Simulation summary

* MgCaSbI, 2D slab: rVV10 EA 3.7 eV